Calculated properties

Calculations on the reaction Si-H* + GaMe3 → Si-GaMe2* + CH4 (ligand exchange on a hydrogen-ended surface) on Si(111), with one H on each top Si atom (1.15 nm² cell) with transition-state theory on r2SCAN+rVV10 (remark: not checked against measurements) yield a log10(k_f/s⁻¹) at 300 °C starting from the adsorbed pre-reaction complex of 1.9 and a log10(k_f/s⁻¹) at 400 °C starting from the adsorbed pre-reaction complex of 3.4. With transition-state theory on RPBE//r2SCAN+rVV10, we obtain for the reaction BH3(g) → BH2* + H* (dissociative adsorption) at the two atoms of one dimer (bare Ge and bare Ge) on clean Ge-terminated Si(001)-(2×1) (three Ge layers) (slab model with a 2.36 nm² lateral cell) (remark: r2SCAN+rVV10 missed its lab check on barriers) a lg(k/s⁻¹), adsorbed state → TS, at 400 °C of 11.7, a lg(k/s⁻¹), adsorbed state → TS, at 600 °C of 12.1, a lg(k/s⁻¹), adsorbed state → TS, at 800 °C of 12.3 and a lg(k/s⁻¹), adsorbed state → TS, at 1000 °C of 12.4. Calculations on the ligand transfer F* + Si(CH3)4 → CH3* + SiF(CH3)3, which hands CH3 to a top Si atom (originally bonded to 3 O and 1 F) on a-SiO2 with 4.1 F/nm² (periodic surface cell, 1.45 nm² in area) with transition-state theory on rev-vdW-DF2//r2SCAN+rVV10 (remark: r2SCAN+rVV10 missed its lab check on barriers; one patch of a glass that a learned potential made) yield a log10 of the rate coefficient in s⁻¹ for crossing the activation barrier from the adsorbed state, 150 °C of -17.7, a log10 of the rate coefficient in s⁻¹ for crossing the activation barrier from the adsorbed state, 250 °C of -12.0 and a log10 of the rate coefficient in s⁻¹ for crossing the activation barrier from the adsorbed state, 350 °C of -8.2.